## monoclinic HfO2 [P21/c], point defect Co_Hf, lowest-energy configuration for each charge state
DFT-r2SCAN results
remark: the supercell may bias an open shell's anisotropy; not checked against measurements
minimum principal component of the elastic dipole tensor, charge state -2, Fermi level at the valence band maximum (positive for expansion): -2.2 eV
intermediate principal double-force moment of the defect (elastic dipole, positive = expansive), charge -2, Fermi level at the top of the valence band: 0.2 eV
largest principal value of the elastic dipole tensor in charge state -2 with the Fermi level at the VBM (positive for lattice expansion): 7.9 eV

## 4H-SiC [P63mc], interstitial Mo, in its lowest form at each charge
DFT-r2SCAN results
remark: not checked against measurements
minimum principal component of the elastic dipole tensor, charge state +1, Fermi level at the valence band maximum (positive for expansion): 11.4 eV
intermediate principal double-force moment of the defect (elastic dipole, positive = expansive), charge +1, Fermi level at the top of the valence band: 26.6 eV
largest principal value of the elastic dipole tensor in charge state +1 with the Fermi level at the VBM (positive for lattice expansion): 26.6 eV